Simulation summary

SOCl3 (P1) by r²SCAN+D4 => volume 26 Å³ per atom
Al2PbTe4 (Cccm, orthorhombic) by r²SCAN+rVV10 => volume 32 Å³ per atom